Relaxed structures from a DFT study of a neutral Bi atom on P's site in H-covered GaP(001)-2×2

They can include metastable forms and reference structures, such as a clean host or a free molecule. Learned potentials proposed many of the starting structures, and made any amorphous part.

A slab (BiGa56H16P63), relaxed in r2SCAN+rVV10 with the first 28 atoms held:
136
Lattice="10.8736 0 0 0 10.8736 0 0 0 32.5" pbc="T T F"
H 0.59 0.59 6
H 6.027 0.59 6
H 2.128 2.128 6
H 7.565 2.128 6
H 4.846 4.846 6
H 10.283 4.846 6
H 0.59 6.027 6
H 6.027 6.027 6
H 2.128 7.565 6
H 7.565 7.565 6
H 4.846 10.283 6
H 10.283 10.283 6
P 1.359 1.359 6.929
P 6.796 1.359 6.929
P 4.078 4.078 6.929
P 9.514 4.078 6.929
P 1.359 6.796 6.929
P 6.796 6.796 6.929
P 4.078 9.514 6.929
P 9.514 9.514 6.929
Ga 2.718 0 8.288
Ga 8.155 0 8.288
Ga 0 2.718 8.288
Ga 5.437 2.718 8.288
Ga 2.718 5.437 8.288
Ga 8.155 5.437 8.288
Ga 0 8.155 8.288
Ga 5.437 8.155 8.288
P 4.078 1.388 9.645
P 9.498 1.396 9.645
P 1.391 4.074 9.647
P 6.833 4.062 9.644
P 4.065 6.83 9.647
P 9.511 6.828 9.647
P 1.393 9.502 9.647
P 6.825 9.515 9.645
Ga 0.016 0.025 10.966
Ga 5.462 0.025 10.997
Ga 2.787 2.779 11.019
Ga 8.215 2.778 11.049
Ga 0.03 5.467 10.994
Ga 5.462 5.453 10.966
Ga 2.773 8.21 11.046
Ga 8.215 8.224 11.019
P 1.393 1.393 12.303
P 6.83 6.83 12.303
P 6.83 1.394 12.371
P 4.13 4.127 12.383
P 9.569 4.133 12.403
P 1.393 6.83 12.375
P 4.124 9.561 12.404
P 9.564 9.567 12.383
Ga 8.195 0.043 13.741
Ga 2.71 0.055 13.707
Ga 0.089 2.744 13.707
Ga 5.479 2.758 13.741
Ga 2.764 5.474 13.744
Ga 8.182 5.527 13.707
Ga 5.492 8.147 13.707
Ga 0.036 8.2 13.744
P 4.053 1.414 15.064
P 9.615 1.392 15.064
P 1.418 4.104 15.108
P 6.829 4.178 15.063
P 4.129 6.824 15.109
P 9.54 6.855 15.109
P 6.85 9.491 15.062
P 1.387 9.565 15.108
Ga 8.342 2.906 16.299
Ga 5.333 10.769 16.29
Ga 0.06 5.497 16.438
Ga 2.741 8.178 16.445
Ga 0.043 0.04 16.516
Ga 2.758 2.762 16.522
Ga 5.478 5.479 16.516
Ga 8.196 8.197 16.522
Bi 6.836 1.399 17.773
P 9.597 4.16 17.802
P 1.4 6.836 17.8
P 4.08 9.517 17.801
P 1.4 1.4 17.898
P 4.083 4.157 17.908
P 6.837 6.837 17.898
P 9.594 9.52 17.908
Ga 2.797 0.012 19.217
Ga 0.005 2.789 19.218
Ga 8.232 5.448 19.217
Ga 2.707 5.537 19.226
Ga 0.094 8.138 19.225
Ga 5.443 8.228 19.218
Ga 5.386 2.845 19.36
Ga 8.288 10.83 19.36
P 4.132 1.342 20.643
P 9.542 1.461 20.642
P 6.893 4.108 20.628
P 1.34 4.174 20.585
P 9.613 6.774 20.599
P 4.062 6.902 20.599
P 1.462 9.501 20.584
P 6.782 9.567 20.628
Ga 0.078 0.036 21.826
Ga 2.723 2.765 21.827
Ga 5.481 5.507 21.828
Ga 8.193 8.168 21.829
Ga 5.488 0.031 22.122
Ga 8.186 2.77 22.123
Ga 0.047 5.464 22.113
Ga 2.754 8.212 22.114
P 1.4 1.401 23.136
P 4.115 4.123 23.092
P 6.837 6.837 23.139
P 9.56 9.553 23.092
P 1.4 6.838 23.546
P 6.837 1.401 23.556
P 9.556 4.118 23.565
P 4.119 9.557 23.565
Ga 2.703 0.262 24.702
Ga 0.097 2.539 24.702
Ga 5.256 2.831 24.676
Ga 2.976 5.413 24.677
Ga 8.131 5.687 24.704
Ga 5.543 7.988 24.704
Ga 10.699 8.262 24.677
Ga 8.419 10.845 24.676
P 2.033 3.49 25.804
P 6.198 4.748 25.809
P 7.476 8.927 25.809
P 0.769 10.185 25.805
P 10.065 0.874 26.117
P 3.61 1.928 26.117
P 4.629 6.319 26.111
P 9.046 7.357 26.111
H 1.708 3.836 27.136
H 6.512 4.397 27.143
H 7.162 9.278 27.142
H 1.094 9.839 27.137

A slab (BiGa56H16P63), relaxed in r2SCAN+rVV10 with the first 28 atoms held:
136
Lattice="10.8736 0 0 0 10.8736 0 0 0 32.5" pbc="T T F"
H 0.59 0.59 6
H 6.027 0.59 6
H 2.128 2.128 6
H 7.565 2.128 6
H 4.846 4.846 6
H 10.283 4.846 6
H 0.59 6.027 6
H 6.027 6.027 6
H 2.128 7.565 6
H 7.565 7.565 6
H 4.846 10.283 6
H 10.283 10.283 6
P 1.359 1.359 6.929
P 6.796 1.359 6.929
P 4.078 4.078 6.929
P 9.514 4.078 6.929
P 1.359 6.796 6.929
P 6.796 6.796 6.929
P 4.078 9.514 6.929
P 9.514 9.514 6.929
Ga 2.718 0 8.288
Ga 8.155 0 8.288
Ga 0 2.718 8.288
Ga 5.437 2.718 8.288
Ga 2.718 5.437 8.288
Ga 8.155 5.437 8.288
Ga 0 8.155 8.288
Ga 5.437 8.155 8.288
P 1.39 4.07 9.625
P 6.828 9.507 9.625
P 4.071 1.388 9.651
P 9.505 1.394 9.654
P 6.831 4.068 9.653
P 4.068 6.831 9.654
P 9.512 6.828 9.652
P 1.395 9.505 9.656
Ga 0.027 0.029 10.99
Ga 2.748 2.773 11.014
Ga 0.056 5.465 10.975
Ga 5.467 5.462 10.986
Ga 8.216 8.241 11.013
Ga 5.463 10.872 10.974
Ga 8.21 2.778 11.052
Ga 2.777 8.211 11.055
P 6.83 1.347 12.338
P 6.831 6.876 12.319
P 1.391 1.391 12.362
P 4.085 4.127 12.355
P 9.609 4.129 12.375
P 1.398 6.83 12.382
P 4.128 9.562 12.416
P 9.568 9.566 12.396
Ga 5.343 2.622 13.622
Ga 8.317 5.628 13.622
Ga 2.726 0.033 13.758
Ga 8.197 0.035 13.762
Ga 0.06 2.747 13.762
Ga 2.759 5.475 13.764
Ga 0.062 8.216 13.759
Ga 5.493 8.185 13.763
P 9.608 1.347 15.131
P 4.065 1.375 15.13
P 1.415 4.104 15.129
Bi 6.825 4.131 15.135
P 4.092 6.864 15.135
P 9.581 6.89 15.13
P 6.852 9.541 15.129
P 1.392 9.564 15.132
Ga 0.061 0.017 16.538
Ga 5.479 0.035 16.459
Ga 2.757 2.765 16.536
Ga 0.044 5.474 16.46
Ga 2.743 8.218 16.474
Ga 8.196 8.204 16.536
Ga 8.338 2.623 16.607
Ga 5.34 5.612 16.681
P 1.397 6.835 17.821
P 4.122 9.559 17.826
P 1.403 1.401 17.92
P 6.839 1.352 17.861
P 9.605 4.118 17.866
P 9.556 9.553 17.925
P 4.07 4.121 17.971
P 6.836 6.886 17.966
Ga 2.802 0.012 19.236
Ga 5.516 2.722 19.239
Ga 8.233 5.443 19.239
Ga 0.072 8.153 19.236
Ga 8.16 0.05 19.273
Ga 0.036 2.795 19.273
Ga 2.691 5.519 19.274
Ga 5.44 8.264 19.274
P 4.18 1.344 20.612
P 9.501 1.456 20.612
P 6.893 4.064 20.594
P 1.346 4.174 20.644
P 9.613 6.777 20.612
P 4.056 6.9 20.614
P 1.457 9.5 20.588
P 6.783 9.611 20.644
Ga 0.049 0.034 21.802
Ga 2.77 2.761 21.82
Ga 5.481 5.475 21.8
Ga 8.196 8.188 21.82
Ga 5.486 0.044 22.138
Ga 8.188 2.769 22.12
Ga 0.039 5.471 22.139
Ga 2.747 8.211 22.122
P 1.404 1.395 23.099
P 4.13 4.12 23.106
P 6.837 6.826 23.105
P 9.562 9.553 23.1
P 6.839 1.409 23.567
P 9.548 4.117 23.568
P 1.399 6.841 23.562
P 4.115 9.558 23.562
Ga 2.692 0.259 24.687
Ga 0.108 2.539 24.678
Ga 5.265 2.832 24.693
Ga 2.979 5.414 24.679
Ga 8.125 5.692 24.693
Ga 5.543 7.978 24.679
Ga 10.698 8.265 24.687
Ga 8.418 10.849 24.678
P 2.033 3.488 25.793
P 6.199 4.758 25.815
P 7.469 8.925 25.794
P 0.767 10.19 25.804
P 10.072 0.885 26.105
P 3.601 1.92 26.107
P 4.629 6.328 26.108
P 9.037 7.357 26.107
H 1.694 3.825 27.124
H 6.53 4.427 27.149
H 7.13 9.264 27.124
H 1.1 9.856 27.137

A slab (BiGa56H16P63), relaxed in r2SCAN+rVV10 with the first 28 atoms held:
136
Lattice="10.8736 0 0 0 10.8736 0 0 0 32.5" pbc="T T F"
H 0.59 0.59 6
H 6.027 0.59 6
H 2.128 2.128 6
H 7.565 2.128 6
H 4.846 4.846 6
H 10.283 4.846 6
H 0.59 6.027 6
H 6.027 6.027 6
H 2.128 7.565 6
H 7.565 7.565 6
H 4.846 10.283 6
H 10.283 10.283 6
P 1.359 1.359 6.929
P 6.796 1.359 6.929
P 4.078 4.078 6.929
P 9.514 4.078 6.929
P 1.359 6.796 6.929
P 6.796 6.796 6.929
P 4.078 9.514 6.929
P 9.514 9.514 6.929
Ga 2.718 0 8.288
Ga 8.155 0 8.288
Ga 0 2.718 8.288
Ga 5.437 2.718 8.288
Ga 2.718 5.437 8.288
Ga 8.155 5.437 8.288
Ga 0 8.155 8.288
Ga 5.437 8.155 8.288
P 4.07 1.39 9.625
P 9.507 6.828 9.625
P 9.505 1.395 9.656
P 1.388 4.071 9.651
P 6.831 4.068 9.653
P 4.068 6.831 9.653
P 1.394 9.505 9.654
P 6.828 9.512 9.652
Ga 0.029 0.027 10.99
Ga 5.466 0.056 10.975
Ga 2.773 2.749 11.014
Ga 5.462 5.467 10.986
Ga 10.873 5.463 10.974
Ga 8.241 8.217 11.013
Ga 8.211 2.778 11.055
Ga 2.778 8.21 11.052
P 1.347 6.831 12.338
P 6.876 6.831 12.319
P 1.391 1.391 12.362
P 6.83 1.398 12.382
P 4.127 4.085 12.355
P 9.562 4.128 12.416
P 4.129 9.609 12.375
P 9.566 9.568 12.396
Ga 2.623 5.344 13.622
Ga 5.627 8.317 13.622
Ga 2.747 0.06 13.762
Ga 8.217 0.062 13.759
Ga 0.033 2.726 13.758
Ga 5.474 2.759 13.764
Ga 8.185 5.493 13.763
Ga 0.034 8.197 13.762
P 4.104 1.416 15.13
P 9.564 1.392 15.134
P 1.375 4.066 15.128
P 6.865 4.092 15.134
Bi 4.131 6.824 15.137
P 9.54 6.852 15.13
P 1.348 9.608 15.129
P 6.89 9.582 15.129
Ga 5.474 0.044 16.459
Ga 0.019 0.06 16.538
Ga 8.217 2.744 16.474
Ga 2.763 2.76 16.535
Ga 0.035 5.478 16.459
Ga 8.202 8.198 16.535
Ga 2.622 8.34 16.607
Ga 5.614 5.338 16.681
P 6.834 1.398 17.821
P 9.559 4.123 17.825
P 1.401 1.404 17.92
P 1.352 6.839 17.861
P 4.118 9.605 17.866
P 9.553 9.556 17.925
P 4.121 4.071 17.971
P 6.886 6.836 17.966
Ga 8.159 0.078 19.235
Ga 0.006 2.797 19.236
Ga 2.728 5.522 19.238
Ga 5.437 8.228 19.239
Ga 2.801 0.042 19.273
Ga 5.513 2.685 19.274
Ga 8.27 5.446 19.274
Ga 0.044 8.154 19.273
P 9.497 1.46 20.602
P 6.897 4.06 20.599
P 1.346 4.177 20.597
P 4.061 6.897 20.608
P 1.453 9.504 20.597
P 6.78 9.611 20.597
P 4.177 1.343 20.659
P 9.614 6.78 20.658
Ga 0.042 0.041 21.801
Ga 2.753 2.778 21.82
Ga 5.483 5.473 21.799
Ga 8.18 8.205 21.82
Ga 5.491 0.019 22.138
Ga 8.19 2.768 22.121
Ga 0.064 5.466 22.138
Ga 2.748 8.209 22.12
P 1.395 1.404 23.099
P 4.12 4.131 23.105
P 6.826 6.837 23.104
P 9.553 9.562 23.099
P 6.842 1.4 23.562
P 9.558 4.116 23.562
P 1.409 6.84 23.567
P 4.117 9.548 23.568
Ga 2.691 0.261 24.677
Ga 0.106 2.539 24.686
Ga 5.261 2.828 24.678
Ga 2.985 5.418 24.693
Ga 8.13 5.696 24.678
Ga 5.54 7.972 24.693
Ga 10.697 8.266 24.677
Ga 8.418 10.851 24.687
P 2.035 3.487 25.797
P 6.209 4.748 25.801
P 7.471 8.923 25.798
P 0.769 10.189 25.797
P 10.075 0.883 26.112
P 3.604 1.917 26.1
P 4.642 6.315 26.124
P 9.04 7.354 26.1
H 1.702 3.818 27.131
H 6.552 4.406 27.13
H 7.138 9.256 27.131
H 1.108 9.849 27.127
